the Lu–Hg pair (neutral atoms, isolated) (for the lowest-energy unrestricted determinant found) was studied in scalar-relativistic r2SCAN, where its ⟨S²⟩ at 0.45 Å equals 3.76, its ⟨S²⟩ at 0.5 Å equals 0.76, its ⟨S²⟩ at 0.6 Å equals 0.75, its ⟨S²⟩ at 0.7 Å equals 0.76, its ⟨S²⟩ at 0.8 Å equals 0.76 and its ⟨S²⟩ at 0.9 Å equals 0.76.